r2SCAN+U run on Co3B7O13I (R3c, rhombohedral) finished: net spin moment = 0.00 μB per atom
r2SCAN+rVV10 run on La2Mn2Se5 (Ima2) finished: m*_DOS (electrons) = 1.9 mₑ, effective density of states in the conduction band at 300 K = 6.6e+19 per cm³, energy separation to the next conduction band of the same spin = 0.03 eV, effective hole mass = 0.52 mₑ, hole density-of-states effective mass = 1.4 mₑ, Nv at 300 K = 4.1e+19 per cm³